First-principles data

With DLPNO-CCSD(T)/CBS//B3LYP-D4 plus ωB97M-V/SMD solvation, we obtain for the breaking of the Si-N bond by HF2⁻(aq) in SiN_x modeled as the cluster SiF3-N(SiH3)2 (3 extra explicit H2O, [etchant] = 1 M, associative pathway) (remark: this method missed its lab check; the change with temperature is unreliable; ωB97M-V's Si-N barriers are far below those from measured etch rates) a log10 of the pseudo-first-order Eyring rate constant per bond in s⁻¹ at 80 °C and 1 mol/L etchant of 6.8.
Calculations on the Ge–Si bond oxidation reaction between GeH2(SiH3)-SiH3 (cluster representation of SiGe) and the aqueous H2O2/HF system (3 additional explicit water molecules, 1 M preassociated etchant, single-step oxidation) with ωB97M-V/C-PCM//B3LYP-D4 (remark: this method missed its lab check; the change with temperature is unreliable; ωB97M-V's barriers for Ge and SiGe are far above those from measured etch rates) yield a log10 of the Eyring rate constant per bond (s⁻¹) at 80 °C and 1 M preassociated etchant of -7.4.
With PBE0-D3(BJ)/SMD//B3LYP-D4, we obtain for the aqueous cleavage of the B-O bond of B(OH)2-OSi(OH)3 (a cluster model of borosilicate glass) by NH2OH (by its O) (3 extra explicit H2O, [etchant] = 1 M, associative pathway) (remark: this method missed its lab check; the change with temperature is unreliable) a log10 of the pseudo-first-order Eyring rate constant per bond in s⁻¹ at 80 °C and 1 mol/L etchant of 3.9.
With r2SCAN-D4/SMD//B3LYP-D4, we obtain for HF-mediated Si–N bond cleavage in the Si(NH2)2(OH)-NH2 cluster model of SiN_x in water (3 extra explicit H2O, [etchant] = 1 M, associative pathway) (remark: this method missed its lab check; the change with temperature is unreliable; ωB97M-V's Si-N barriers are far below those from measured etch rates) a log10 of the pseudo-first-order Eyring rate constant per bond in s⁻¹ at 80 °C and 1 mol/L etchant of 9.3.
With LC-ωPBE-D3(BJ)/SMD//B3LYP-D4, we obtain for silicon–hydrogen bond hydrolysis in SiH3-H by liquid water (microsolvated by 3 additional waters, in pure water, direct adduct-free channel) (remark: this method missed its lab check; the change with temperature is unreliable) a per-bond log10 TST rate (rate in s⁻¹) in water alone at T = 80 °C of -7.0 and a per-bond log10 TST rate (rate in s⁻¹) in water alone at T = 160 °C of -4.7.
With PBE0-D3(BJ)/SMD//B3LYP-D4, we obtain for the aqueous reaction of water with the ZrO2 model cluster Zr(OH)2F-OZr(OH)3 that breaks the Zr–O bond (extra explicit H2O: 3, medium: pure water, reaction: hydrolysis) (remark: this method missed its lab check; the change with temperature is unreliable; the metal has fewer neighbors than in many solids, so may react far more easily than its film; the metal may hold too few waters; ωB97M-V's barriers on metals are below measured ones; forms with a further bridge, which can be much lower, were left out) a per-bond log10 TST rate (rate in s⁻¹) in water alone at T = 80 °C of 5.9 and a per-bond log10 TST rate (rate in s⁻¹) in water alone at T = 160 °C of 7.0.
With DLPNO-CCSD(T)/CBS//B3LYP-D4 plus ωB97M-V/SMD solvation, we obtain for the aqueous cleavage of the Si-O bond of SiH2(OSiH3)-OSiH3 (a cluster model of hydrogen silsesquioxane) by water (3 further explicit waters, in pure water, associative path) (remark: this method missed its lab check; the change with temperature is unreliable) a per-bond log10 TST rate (rate in s⁻¹) in water alone at T = 80 °C of -1.4 and a per-bond log10 TST rate (rate in s⁻¹) in water alone at T = 160 °C of -0.4.
Calculations on the aqueous oxidation of the Si-Si bond of SiH-Si at a corner of a ten-atom cage cut from silicon and capped with H, as on a (111) face (a cluster model of silicon) by H2O2 (one-step oxidation, [etchant] = 1 M, 3 extra explicit H2O) with PBE0-D3(BJ)/SMD//B3LYP-D4 (remark: this method missed its lab check; the change with temperature is unreliable) yield a log10 of the pseudo-first-order Eyring rate constant per bond in s⁻¹ at 80 °C and 1 mol/L etchant of -6.3.
With r2SCAN-D4/SMD//B3LYP-D4, we obtain for the aqueous reaction of water with the Ga2O3 model cluster GaF2(H2O)-OGa(OH)2(H2O) that breaks the Ga–O bond (extra explicit H2O: 3, medium: pure water, reaction: hydrolysis) (remark: this method missed its lab check; the change with temperature is unreliable; the metal has fewer neighbors than in many solids, so may react far more easily than its film; the metal may hold too few waters; ωB97M-V's barriers on metals are below measured ones; forms with a further bridge, which can be much lower, were left out) a per-bond log10 TST rate (rate in s⁻¹) in water alone at T = 80 °C of 7.5 and a per-bond log10 TST rate (rate in s⁻¹) in water alone at T = 160 °C of 8.5.
Calculations on the aqueous cleavage of the Ge-Si bond of Ge(SiH3)(OH)2-SiH3 (a cluster model of SiGe) by HF2⁻ (2 further explicit waters, etchant at 1 mol/L, associative path) with LC-ωPBE-D3(BJ)/SMD//B3LYP-D4 (remark: this method missed its lab check; the change with temperature is unreliable; ωB97M-V's barriers for Ge and SiGe are far above those from measured etch rates) yield a log10 of the pseudo-first-order Eyring rate constant per bond in s⁻¹ at 80 °C and 1 mol/L etchant of -10.5.
With r2SCAN-D4/SMD//B3LYP-D4, we obtain for aq. HO2⁻ oxidation of SiH2(OH)-Ge(SiH3)3 (Si-Ge bond, cluster model for SiGe) (3 additional explicit water molecules, 1 M etchant, stepwise oxidation) (remark: this method missed its lab check; the change with temperature is unreliable; ωB97M-V's barriers for Ge and SiGe are far above those from measured etch rates) a log10 of the pseudo-first-order Eyring rate constant per bond in s⁻¹ at 80 °C and 1 mol/L etchant of 7.3.
With ωB97M-V/C-PCM//B3LYP-D4, we obtain for the aqueous cleavage of the Si-C bond of Si(CH3)3-CH3 (a cluster model of a low-k organosilicate) by acid hydrolysis with H3O⁺ (3 further explicit waters, etchant at 1 mol/L, dissociative path) (remark: this method missed its lab check; the change with temperature is unreliable; probably too high, as the hydronium must stay beside the bond) a log10 of the pseudo-first-order Eyring rate constant per bond in s⁻¹ at 80 °C and 1 mol/L etchant of -12.0 and a log10 of the pseudo-first-order Eyring rate constant per bond in s⁻¹ at 160 °C and 1 mol/L etchant of -8.9.
With r2SCAN-D4/SMD//B3LYP-D4, we obtain for the aqueous cleavage of the Si-H bond of Si(OSiH3)(SiH3)(OH)-H (a cluster model of silicon with oxygen) by HF (3 further explicit waters, etchant at 1 mol/L, associative path) (remark: this method missed its lab check; the change with temperature is unreliable) a log10 of the pseudo-first-order Eyring rate constant per bond in s⁻¹ at 80 °C and 1 mol/L etchant of 4.1.
With r2SCAN-D4/SMD//B3LYP-D4, we obtain for the aqueous cleavage of the Sb-O bond of Sb(OH)2-OSb(OH)2 (a cluster model of the native oxide of a III-V compound of Sb) by OH⁻ (3 extra explicit H2O, [etchant] = 1 M, associative pathway) (remark: this method missed its lab check; the change with temperature is unreliable) a log10 of the pseudo-first-order Eyring rate constant per bond in s⁻¹ at 80 °C and 1 mol/L etchant of 9.2.
Calculations on the aqueous cleavage of the Al-O bond of Al(OH)F(H2O)-OAl(OH)2(H2O) (a cluster model of Al2O3) by HF with H3O⁺ (3 further explicit waters, etchant at 1 mol/L, its parts already together, a path on which the metal first binds the new group) with LC-ωPBE-D3(BJ)/SMD//B3LYP-D4 (remark: this method missed its lab check; the change with temperature is unreliable; the metal has fewer neighbors than in many solids, so may react far more easily than its film; the metal may hold too few waters; ωB97M-V's barriers on metals are below measured ones; forms with a further bridge, which can be much lower, were left out) yield a log10 of the Eyring rate constant per bond (s⁻¹) at 80 °C and 1 M preassociated etchant of 5.0.
With PBE0-D3(BJ)/SMD//B3LYP-D4, we obtain for Si-O bond breaking (Zr silicate cluster: Si(OH)3-OZr(OH)3, attacking species: H2O, assisting species: H3PO4, solvent: water) (3 extra explicit H2O, [etchant] = 1 M, associative pathway) (remark: this method missed its lab check; the change with temperature is unreliable; the metal has fewer neighbors than in many solids, so may react far more easily than its film; the metal may hold too few waters; forms with a further bridge, which can be much lower, were left out) a log10 of the pseudo-first-order Eyring rate constant per bond in s⁻¹ at 80 °C and 1 mol/L etchant of -0.5 and a log10 of the pseudo-first-order Eyring rate constant per bond in s⁻¹ at 160 °C and 1 mol/L etchant of 1.7.
With ωB97M-V/C-PCM//B3LYP-D4, we obtain for the breaking of the Nb-O bond in a cluster model of Nb2O5, NbO(OH)2-ONbO(OH)2, on reaction with H3PO4 in the aqueous phase (1 M etchant, 3 more waters treated explicitly, bond from the metal to the incoming group forms first) (remark: this method missed its lab check; the change with temperature is unreliable; rough, as its top isn't a saddle; the metal has fewer neighbors than in many solids, so may react far more easily than its film; the metal may hold too few waters; ωB97M-V's barriers on metals are below measured ones; forms with a further bridge, which can be much lower, were left out) a log10 of the pseudo-first-order Eyring rate constant per bond in s⁻¹ at 80 °C and 1 mol/L etchant of 4.5 and a log10 of the pseudo-first-order Eyring rate constant per bond in s⁻¹ at 160 °C and 1 mol/L etchant of 6.0.
With DLPNO-CCSD(T)/CBS//B3LYP-D4 plus ωB97M-V/SMD solvation, we obtain for the aqueous oxidation of the Si-Si bond of SiH3-SiH3 (a cluster model of silicon) by H2O2 with H3O⁺ (3 additional explicit water molecules, 1 M preassociated etchant, single-step oxidation) (remark: this method missed its lab check; the change with temperature is unreliable) a log10 of the Eyring rate constant per bond (s⁻¹) at 80 °C and 1 M preassociated etchant of -7.0.
Calculations on the aqueous cleavage of the Ga-N bond of Ga(OH)2(H2O)-NHGa(OH)2(H2O) (a cluster model of GaN) by H2O2 (keeping its O-O bond) (1 M etchant, 3 more waters treated explicitly, bond from the metal to the incoming group forms first) with PBE0-D3(BJ)/SMD//B3LYP-D4 (remark: this method missed its lab check; the change with temperature is unreliable; the metal has fewer neighbors than in many solids, so may react far more easily than its film; the metal may hold too few waters; ωB97M-V's barriers on metals are below measured ones; forms with a further bridge, which can be much lower, were left out) yield a log10 of the pseudo-first-order Eyring rate constant per bond in s⁻¹ at 80 °C and 1 mol/L etchant of 1.4.
Calculations on the breaking of the Si-N bond by OH⁻(aq) in SiN_x modeled as the cluster Si(OH)3-NH2 (3 extra explicit H2O, [etchant] = 1 M, associative pathway) with ωB97M-V/C-PCM//B3LYP-D4 (remark: this method missed its lab check; the change with temperature is unreliable; ωB97M-V's Si-N barriers are far below those from measured etch rates) yield a log10 of the pseudo-first-order Eyring rate constant per bond in s⁻¹ at 80 °C and 1 mol/L etchant of 4.8.
Calculations on the aqueous cleavage of the Si-Si bond of Si(OSiH3)3-SiH3 (a cluster model of silicon under its native oxide) by water (3 further explicit waters, in pure water, associative path) with ωB97M-V/C-PCM//B3LYP-D4 (remark: this method missed its lab check; the change with temperature is unreliable) yield a per-bond log10 TST rate (rate in s⁻¹) in water alone at T = 80 °C of -6.7 and a per-bond log10 TST rate (rate in s⁻¹) in water alone at T = 160 °C of -4.7.
Calculations on aqueous Si-Ge scission with OH⁻ as the etching species (SiH(OH)2-GeH3 cluster for SiGe) (3 extra explicit H2O, [etchant] = 1 M, associative pathway) with LC-ωPBE-D3(BJ)/SMD//B3LYP-D4 (remark: this method missed its lab check; the change with temperature is unreliable; ωB97M-V's barriers for Ge and SiGe are far above those from measured etch rates) yield a log10 of the pseudo-first-order Eyring rate constant per bond in s⁻¹ at 80 °C and 1 mol/L etchant of 4.8.
Calculations on aqueous Si-N scission with HF2⁻ as the etching species (Si(OH)3-NHBH2 cluster for SiBN) (3 extra explicit H2O, [etchant] = 1 M, associative pathway) with PBE0-D3(BJ)/SMD//B3LYP-D4 (remark: this method missed its lab check; the change with temperature is unreliable; ωB97M-V's Si-N barriers are far below those from measured etch rates) yield a log10 of the pseudo-first-order Eyring rate constant per bond in s⁻¹ at 80 °C and 1 mol/L etchant of 0.3.
Calculations on aqueous Si–N bond hydrolysis in the silicon nitride model cluster Si(NH2)2(OH)-NHSiH3 with assistance from H2PO4⁻ (3 extra explicit H2O, [etchant] = 1 M, associative pathway) with r2SCAN-D4/SMD//B3LYP-D4 (remark: this method missed its lab check; the change with temperature is unreliable; probably overstates the barrier, as another protonated group would leave first; ωB97M-V's Si-N barriers are far below those from measured etch rates) yield a log10 of the pseudo-first-order Eyring rate constant per bond in s⁻¹ at 80 °C and 1 mol/L etchant of 6.0 and a log10 of the pseudo-first-order Eyring rate constant per bond in s⁻¹ at 160 °C and 1 mol/L etchant of 7.1.